DFT results

Crystal; System; Method; Remark; Result
an O vacancy near the interface of amorphous Al2O3 on amorphous InGaZn4O7; 5.2 Å into the amorphous Al2O3 from interface 1; HSE06; "one site in one model; one charge is only metastable; a nearby site is lower; a lower state of another sort isn't counted; includes a wider rearrangement of the stack; a lower structure may be missing; this method missed its lab check"; +2/0 trap level above the valence band edge of amorphous InGaZn4O7 3.90 eV
O_i point defect near the interface of a-HfO2 on a-InGaZn4O7; z = 4.3 Å into a-HfO2 (z = 0 at interface 1), bonding neighbors: q = +2, 2 Hf + 1 O, and q = -2, 3 Hf; HSE06; "one site in one model; one charge is only metastable; the glass itself may hold the carrier; not converged with the cell's size; this method missed its lab check"; "0/-1 trap level above the valence band edge of amorphous InGaZn4O7 2.57 eV; trap depth below the conduction band of amorphous InGaZn4O7, 0/-1 transition -0.10 eV; 0/-1 trap level above the valence band edge of amorphous HfO2 2.40 eV; trap depth below the conduction band of amorphous HfO2, 0/-1 transition 3.16 eV"